DFT results

With mBJ, we obtain for a neutral vacant Ge site (site 1 of 2) in ordered Si0.5Ge0.375Sn0.125 in #25 (32-atom cell) (remark: doubtful) a net spin moment of the cell of 0.365 μB and a largest spin moment on one atom of 0.193 μB.

Calculations on a substitutional Hf impurity at the Mg site in bridgmanite (MgSiO3) (1 in 8) with TM (remark: doubtful: the moment doesn't fit the electron count, so bands are partly filled on this k-mesh) yield a net spin moment of the cell of 1.213 μB and a largest spin moment on one atom of 0.677 μB.

With r2SCAN+rVV10, we obtain for a substitutional As impurity at the Te site (site 6 of 7) in ordered WS0.25Te1.75 in #6 (1 in 14) (remark: doubtful: the moment doesn't fit the electron count, so bands are partly filled on this k-mesh) a net spin moment of the cell of 0.750 μB and a largest spin moment on one atom of 0.146 μB.

With DFT-HSE06, we obtain for a substitutional Ag impurity at the Hg site in beta-HgS in #216 (1 in 27) (remark: doubtful) a net spin moment of the cell of 1 μB.

Calculations on a substitutional Sb impurity at the Se site (site 4 of 5) in ordered W0.25Mo0.75S0.75Se1.25 in #6 (1 in 10) with r2SCAN+D3(BJ)-ATM (remark: doubtful: the moment doesn't fit the electron count, so bands are partly filled on this k-mesh) yield a net spin moment of the cell of 0.654 μB and a largest spin moment on one atom of 0.152 μB.

With DFT-PBEsol, we obtain for a substitutional H impurity at the O site (3-fold site) in M-type LuTaO4 in #15 (6.25% H) a net spin moment of the cell of 1 μB and a largest spin moment on one atom of 0.532 μB.

Calculations on a substitutional Cr impurity at the vanadium site in CaV2O5 in #59 (1 in 8) with AK13 (remark: not the ground state) yield a net spin moment of the cell of 9 μB and a largest spin moment on one atom of 2.080 μB.

With r2SCAN+D4, we obtain for a neutral vacant Rb site in RbCuCl3 in #139 (40-atom cell) a net spin moment of the cell of 1 μB.

Calculations on a substitutional Sn impurity at the Sb site (site 1 of 3) in Ca2TiPd3Sb4 in #21 (1 in 12) with AM05 (remark: doubtful) yield a net spin moment of the cell of 0.205 μB.

Calculations on Cu2As2ClF9 in #1 (close pair) with LDA+U (remark: not the ground state) yield a net spin moment of the cell of 4 μB and a largest spin moment on one atom of 0.774 μB.

Calculations on a neutral Na interstitial in NaBa2Ni3O6 in Fmmm (24-atom cell) with DFT-r2SCAN yield a net spin moment of the cell of 1 μB and a largest spin moment on one atom of 0.324 μB.

Calculations on a substitutional Ni impurity at the Nb site in ζ-Nb2O5 (1 in 8) with DFT-r2SCAN yield a net spin moment of the cell of 1 μB and a largest spin moment on one atom of 0.796 μB.

With SCAN, we obtain for a substitutional Bi impurity at the Mg site in Mg2SiO4 in #227 (25% Bi) a net spin moment of the cell of 1 μB and a largest spin moment on one atom of 0.444 μB.

With DFT-PBEsol, we obtain for Er substituting for Ti in BaTiO3 in Amm2 (1 in 8) a net spin moment of the cell of 4 μB and a largest spin moment on one atom of 3.115 μB.

With DFT-r2SCAN, we obtain for a substitutional P impurity at the S site (next to 2 Ac, 1 La and 3 Rb) in Rb2AcLaS4 in #10 (1 in 16) a net spin moment of the cell of 1 μB.

With optB88-vdW, we obtain for a substitutional Pd impurity at the Ta site in Ba2LaTaO6 in #148 (1 in 4) a net spin moment of the cell of 1 μB and a largest spin moment on one atom of 0.272 μB.